formula, case, method, remark, short lattice constant of the pseudocubic cell [angstrom], median of the three pseudocubic lattice parameters [angstrom], largest of the three pseudocubic cell lengths [angstrom]
"cation-anion co-doped Hf0.5Zr0.5O2 (La on 3.12% of metal sites, H on 1.56% of anion sites) in the antipolar orthorhombic Pbca phase", "unstressed, disorder represented by a single Zr16Hf15LaO63H quasirandom cell", r2SCAN+rVV10, not checked against measurements, 5.030, 5.085, 5.250
"vacancy-compensated, anion-doped Pca2₁ HfO2 with N on 3.12% of anion sites and 1.56% of O sites empty", "coherent with the polar phase's (111) plane at -2% biaxial strain, in its own energetically preferred orientation, Hf32O61N2 simulation cell", r²SCAN, not checked against measurements, 5.008, 5.037, 5.206
polar Pca2₁ phase of Hf0.5Zr0.5O2 with 6.25 cat.% Sr and compensating vacancies on 3.12% of O sites, "coherent with the (001) plane of the polar phase at -2% biaxial strain, in its own most stable orientation, one SQS supercell (Hf15Zr15Sr2O62)", DFT-LDA, not checked against measurements, 4.902, 5.115, 5.245
antipolar orthorhombic (Pbca) ZrO2 with Ba on 6.25% of the cation sites and W on 6.25% of the cation sites, "stress-free, one quasi-random Zr28Ba2W2O64 cell", r²SCAN, not checked against measurements, 5.101, 5.148, 5.290
"Hf0.5Zr0.5O2 in the antipolar Pbca structure, dual-substituted on the cation sublattice with 3.12% Sr and 3.12% W", "unstressed, disorder represented by a single Hf15Zr15SrWO64 quasirandom cell", r²SCAN, not checked against measurements, 5.039, 5.095, 5.255
"Gd:ZrO2 in the antipolar Pbca phase, 12.5 cation% Gd, with compensating V_O on 3.12% of O sites", "coherent with the (001) plane of the polar phase at +2% biaxial strain, in its own most stable orientation, one SQS supercell (Zr28Gd4O62)", r2SCAN+rVV10, not checked against measurements, 5.018, 5.212, 5.399
"Mg:HfO2 in the antipolar Pbca phase, 6.25 cation% Mg, with compensating V_O on 3.12% of O sites", "coherent with the (111) plane of the polar phase at +2% biaxial strain, in its own most stable orientation, one SQS supercell (Hf30Mg2O62)", GGA-PBEsol, not checked against measurements, 5.066, 5.082, 5.247
"ZrO2, orthorhombic Pbca, antipolar, V_O site fraction 3.12%, uncompensated", "coherent with the polar phase's (001) plane at 0% biaxial strain, in its own energetically preferred orientation, Zr32O62 simulation cell", r2SCAN+rVV10, not checked against measurements, 5.030, 5.063, 5.269
antipolar orthorhombic (Pbca) Hf0.5Zr0.5O2 with Al on 12.5% of the cation sites and compensating vacancies on 3.12% of the O sites, "clamped to the polar phase's (001) plane at -2% biaxial strain, in its own lowest orientation, one quasi-random Hf14Zr14Al4O62 cell", r2SCAN+rVV10, not checked against measurements, 4.897, 5.124, 5.183
"Lu:Hf0.5Zr0.5O2 in the antipolar Pbca phase, 6.25 cation% Lu, with compensating V_O on 1.56% of O sites", "coherent with the (001) plane of the polar phase at +2% biaxial strain, in its own most stable orientation, one SQS supercell (Hf15Zr15Lu2O63)", DFT-LDA, not checked against measurements, 4.902, 5.107, 5.305
"Sc:HfO2 in the non-polar Pbcn phase, with Sc on 6.25% of cation sites and compensating V_O on 1.56% of O sites", "coherent with the (001) plane of the polar phase at 0% biaxial strain, in its own most stable orientation, one SQS supercell (Hf30Sc2O63)", r²SCAN, not checked against measurements, 5.030, 5.240, 5.618
"Ba,Nb:Hf0.5Zr0.5O2, orthorhombic Pbcn, 6.25% Ba + 12.5% Nb on cation sites", "unstressed, disorder represented by a single Hf13Zr13Nb4Ba2O64 quasirandom cell", r2SCAN+rVV10, not checked against measurements, 4.970, 5.229, 5.658